Na5Mg10In4GaTe20 in I-4, (310) surface by r2SCAN+rVV10 => surface energy 0.4 J/m2
cubic Na$_2$MoO$_4$ by an optimally tuned hybrid with spin-orbit coupling => calculated band gap 7.2 eV; vs expt.: optical gap 4.57 eV (absorption edge from [F(R)hv]^2 plot, UV-Vis diffuse reflectance)
SrAgGeTaO$_6$ in No. 129 by HSE06 => calculated band gap 4.8 eV
RbZn$_4$SbTe$_3$O$_{16}$ in No. 10 by PBEsol => mean surface energy of the equilibrium shape 0.39 J/m², share of the equilibrium shape on its main form of face 41 %, flatness of the equilibrium shape 1.41, elongation of the equilibrium shape 2.78, formation energy of a 5 nm particle -1.218 eV per atom
MnSb$_2$SiO$_6$ in No. 2, neutral V$_{O}$, O-rich by r2SCAN+U => defect formation energy 3.6 eV
Mg$_6$ZnVO$_8$ in No. 123 by r2SCAN+U => largest atomic moment 2.21 μB, magnetisation 0.00 T, lead of parallel spins over the best other order -60 meV per magnetic atom
Zr$_5$CTe$_3$ in No. 62 by PBEsol => net moment 0.0 μB/atom
AcScS$_3$ in No. 62 by HSE06 => calculated least direct gap 2.82 eV
Mg$_2$SnGeN$_4$ in No. 82 by r2SCAN => net moment 0.0 μB/atom
SrInI$_2$F in No. 129 by optB86b-vdW => density 5.22 g/cm³, energy above competing phases 47 meV/atom
Zr3Al2O in P4132 by r2SCAN => bulk modulus 144 GPa
TiTaO$_4$ in No. 10 by r2SCAN+rVV10 => calculated band gap 0.1 eV